First-principles data

Formula; Symmetry; System; Method; Theoretical electronic band gap [eV]
ordered Cd0.5Hg0.5Te(001) surface; Pnma; slab thickness = 18.0 Å; HSE; 1.52
Ni5Al3(100) surface; Pbam; slab thickness = 9.9 Å; HSE; 0.00
Ta3V3SiGe2; P-62m; -; HSE; 0.00
ZrMn2B2(100) surface; I4/mmm; slab thickness = 8.4 Å; HISS; 0.00
SnGe2(110) surface; Imma; 11.9 Å thick hydrogen-passivated film; r²SCAN; 0.99
ordered CdS0.25Se0.5Te0.25; Amm2; -; HSE; 1.07
LuPdPb; P-62m; -; HSE; 0.00
NbMo6(10-10) surface; R-3; slab thickness = 6.8 Å; HSE12s; 0.00
SrMg6La5; -; (001) film, about 8 Å thick ({110} on the underlying cubic axes), with Lu for the outermost La; HISS; 0.00
Hg4Ag5; I4/mmm; -; GGA-PBEsol; 0.00
ZrTl2Ga; Fmmm; -; HSE; 0.00
TaNiSi; P-62m; (10-10) surface, 10.6 Å film; r²SCAN; 0.00